Formula  Symmetry  Theory  Remark  Enthalpy of mixing ΔH_mix from the Pn-3m end members Mg₃As₂ and Mg₃Sb₂ [meV atom⁻¹]
orthorhombic Mg₃SbAs  No. 67  SCAN  doubtful: the cell and its end members may not have kept one structure  7.929